{"compound": "C11H7Cl2NS", "space_group": "P21", "method": "r²SCAN+rVV10 shifted to the HSE06 gap", "refractive index at 589 nm (along b)": 1.77, "refractive index at 589 nm (at 44° from c)": 1.92, "refractive index at 589 nm (at 40° from a)": 2.12}
{"compound": "monoclinic O8 P2 Sn1 W1", "space_group": "C2/m", "method": "r²SCAN+U", "energy above hull [meV/atom]": 39, "density [g/cm³]": 5.10}
{"compound": "hexagonal Ag2 Mg3 Sr1", "space_group": "P6/mmm", "method": "DFT (r2SCAN)", "permittivity at 633 nm (ε1)": -15, "permittivity at 633 nm (ε2)": 9.2}
{"compound": "hexagonal Co1 Ir1 Nb1", "space_group": "P6₃/mmc", "method": "DFT (r2SCAN)", "resistivity times mean free path along worst axis [×10⁻¹⁶ Ω m²]": 26.5}
{"compound": "monoclinic Mn2 O7 Ti2", "space_group": "C2/m", "method": "r²SCAN+U", "net moment [μB per atom]": 0.73}
{"compound": "monoclinic Cl7 K1 Rb2 Sn2", "space_group": "C2/m", "method": "r²SCAN with spin–orbit coupling", "r2SCAN gap with the coupling [eV]": 2.88}
{"compound": "YRuB", "space_group": "P-6m2", "method": "DFT (r2SCAN)", "mean interband ε2 from 800 to 2500 nm": 41}
{"compound": "monoclinic Ca1 La1 Se4 Sr2", "space_group": "P2/m", "method": "r²SCAN+rVV10", "colour CIELAB (L*)": 38, "colour CIELAB (a*)": -2, "colour CIELAB (b*)": -12, "colour CIELAB (C*)": 12}
{"compound": "tetragonal Ag1 Al2 Cu1 Te4", "space_group": "I4̄", "method": "r²SCAN+rVV10", "electrons per atom (filled shells, Ag 4d)": 9.9, "band centre from the valence band top (filled shells, Ag 4d) [eV]": -3.97, "electrons per atom (filled shells, Cu 3d)": 9.9, "band centre from the valence band top (filled shells, Cu 3d) [eV]": -1.88, "electrons per atom (filled shells, Al 3p)": 1.8, "electrons per atom (filled shells, Te 5s)": 1.7}
{"compound": "NaTl2AlBr6", "space_group": "P-3m1", "method": "r²SCAN+rVV10", "electrons per atom (filled shells, Tl 6s)": 2.0, "band centre from the valence band top (filled shells, Tl 6s) [eV]": -3.39, "electrons per atom (filled shells, Tl 6p)": 0.7, "electrons per atom (filled shells, Al 3p)": 1.7, "electrons per atom (filled shells, Br 4p)": 5.4, "band centre from the valence band top (filled shells, Br 4p) [eV]": -1.50}
{"compound": "monoclinic F5 Fe3 O1", "space_group": "P2₁", "method": "r²SCAN+U shifted to the HSE06 gap", "refractive index at long wavelengths": 1.75, "electronic permittivity": 3.06, "refractive index at 589 nm": 1.86, "birefringence at long wavelengths": 0.174, "birefringence at 589 nm": 0.313, "onset of direct absorption at 1 per μm [eV]": 2.11}
{"compound": "orthorhombic Be1 Se2 Zn1", "space_group": "Pna2₁", "method": "DFT (r2SCAN)", "electron mass (along c) [m_e]": 0.18, "electron mass (along b) [m_e]": 0.22, "electron mass (along a) [m_e]": 0.26}
{"compound": "ponomarevite (K₄Cu₄OCl₁₀)", "method": "DFT (r2SCAN)", "elastic constant (C11) [GPa]": 29.2, "elastic constant (C12) [GPa]": 13.5, "elastic constant (C13) [GPa]": 12.2, "elastic constant (C22) [GPa]": 28.2, "elastic constant (C23) [GPa]": 10.6, "elastic constant (C33) [GPa]": 24.9}
{"compound": "monoclinic C₁₈H₁₆BNO₄", "space_group": "Cc", "method": "r²SCAN+rVV10", "energy of formation [eV per atom]": -0.28}
{"compound": "monoclinic Li3 Pa2 Pu1 Se6", "space_group": "C2/m", "method": "DFT (r2SCAN)", "calculated least direct gap [eV]": 0.16, "calculated band gap with spin-orbit coupling [eV]": 0.09}
{"compound": "tetragonal B2 Cr1 Mn5 W2", "space_group": "P4/mbm", "method": "DFT (r2SCAN)", "field gradient Vzz (W) [×10²¹ V/m²]": 13.3, "field gradient's asymmetry (W)": 0.35, "field gradient Vzz (Cr) [×10²¹ V/m²]": -1.76, "field gradient's asymmetry (Cr)": 0.09, "quadrupole coupling size (Cr) [MHz]": 6.39, "highest NQR line (Cr) [MHz]": 3.20}